Computed values

Formula; System; Functional; Remark; Result
a-InGaZnO₄; "Zn atom (with a share of the trapped electrons; neighbours O at 1.94, 1.99 and 1.99 Å; nearest metal In at 2.58 Å; 2.2 Å from the defect) at an O vacancy holding one H (charge -1; as H on metal; the missing O was bonded to 1 In and 3 Zn; nearest metals In at 1.4 Å, Zn at 2.2 Å, Zn at 2.4 Å, Zn at 3.0 Å and In at 3.2 Å)"; r²SCAN ΔSCF; "not checked against measurements; a learned potential made the glass; metals trap two of the electrons, and in HSE06 such forms are almost never as stable as charge +1; includes a lasting rearrangement of the glass; without the cell's charged background, about 0.2 eV higher per unit of positive charge"; core-level Zn 2p binding-energy shift (relative to its element's mean in the defect-free film) -0.54 eV
amorphous In-Ga-Zn oxide (In:Ga:Zn = 2:1:3); "Zn atom (neighbours O at 1.87, 2.06 and 2.09 Å; H at 1.61 Å; nearest metal Zn at 2.70 Å; 1.61 Å from the defect) at interstitial H (charge -1; as H on metal; nearest metals Zn at 1.6 Å, Zn at 1.9 Å, Zn at 2.1 Å, Zn at 2.3 Å and Zn at 3.0 Å)"; HSE06 ΔSCF on r²SCAN geometries; "not checked against measurements; a learned potential made the glass; usually not the lowest form at this charge; without the cell's charged background, about 0.2 eV higher per unit of positive charge"; core-level Zn 2p binding-energy shift (relative to its element's mean in the defect-free film) -0.12 eV
amorphous indium gallium zinc oxide with an atomic ratio of In:Ga:Zn = 3:1:2; "Zn atom (neighbours O at 1.94, 1.96, 2.11 and 2.18 Å; H at 1.78 Å; nearest metal Ga at 3.00 Å; 1.77 Å from the defect) at an O vacancy holding one H (charge +1; as H on metal; the missing O was bonded to 2 In, 1 Ga and 1 Zn; nearest metals Zn at 1.8 Å, In at 2.0 Å, In at 2.1 Å, Ga at 2.8 Å and Ga at 3.5 Å)"; LAK ΔSCF on r²SCAN geometries; "not checked against measurements; a learned potential made the glass; without the cell's charged background, about 0.2 eV higher per unit of positive charge"; core-level Zn 2p binding-energy shift (relative to its element's mean in the defect-free film) 0.01 eV
amorphous In-Zn mixed oxide with a molar In-to-Zn ratio of 1:3; "Zn atom (with a share of the trapped electrons; neighbours O at 1.95, 1.97 and 2.10 Å; nearest metal Zn at 2.37 Å; 2.16 Å from the defect) at interstitial H (charge -1; as a hydroxyl; nearest metals Zn at 2.0 Å, Zn at 2.2 Å, Zn at 2.6 Å, In at 2.6 Å and Zn at 2.7 Å)"; r²SCAN ΔSCF; "not checked against measurements; a learned potential made the glass; it may ionize in a larger cell; metals trap two of the electrons, and in HSE06 such forms are almost never as stable as charge +1; without the cell's charged background, about 0.2 eV higher per unit of positive charge"; core-level Zn 2p binding-energy shift (relative to its element's mean in the defect-free film) -0.61 eV
amorphous In-Ga-Zn oxide (In:Ga:Zn = 1:1:4); "Zn atom (with a share of the trapped electrons; neighbours O at 1.94 and 2.06 Å; nearest metal Zn at 2.50 Å; 1.07 Å from the defect) at an O vacancy holding one H (charge -1; as H on metal; the missing O was bonded to 4 Zn; nearest metals Zn at 1.1 Å, Zn at 1.6 Å, Zn at 2.2 Å, Zn at 3.2 Å and Zn at 3.3 Å)"; r²SCAN ΔSCF; "not checked against measurements; a learned potential made the glass; metals trap two of the electrons, and in HSE06 such forms are almost never as stable as charge +1; includes a lasting rearrangement of the glass; without the cell's charged background, about 0.2 eV higher per unit of positive charge"; core-level Zn 2p binding-energy shift (relative to its element's mean in the defect-free film) 0.37 eV
amorphous In-Zn mixed oxide with a molar In-to-Zn ratio of 1:5; "Zn atom (neighbours O at 1.87, 1.94, 1.94 and 2.08 Å; nearest metal Zn at 2.68 Å), no defects, quench #1"; HSE06 ΔSCF on r²SCAN geometries; "not checked against measurements; a learned potential made the glass"; core-level Zn 2p binding-energy shift (relative to its element's mean in the defect-free film) -0.21 eV
amorphous Ga-Zn mixed oxide with a molar Ga-to-Zn ratio of 5:1; random atom, defect-free; HSE06 ΔSCF on r²SCAN geometries; "not checked against measurements; a learned potential made the glass"; "core-level Zn 2p binding-energy shift (relative to its element's mean in the defect-free film, highest of 4 sites) -0.13 eV; scatter (1σ) of the core-level Zn 2p binding-energy shift (over 4 sites) 0.19 eV"
amorphous Ga-Zn mixed oxide with a molar Ga-to-Zn ratio of 1:1; "Zn atom (neighbours O at 1.89, 1.95, 1.95 and 2.11 Å; nearest metal Zn at 2.81 Å; 2.24 Å from the defect) at an O vacancy (charge +2; the missing O was bonded to 1 Ga and 3 Zn; nearest metals Ga at 2.1 Å, Zn at 2.2 Å, Zn at 2.2 Å, Zn at 2.2 Å and Ga at 3.0 Å)"; r²SCAN ΔSCF; "not checked against measurements; a learned potential made the glass; includes a lasting rearrangement of the glass; without the cell's charged background, about 0.2 eV higher per unit of positive charge"; core-level Zn 2p binding-energy shift (relative to its element's mean in the defect-free film) 0.08 eV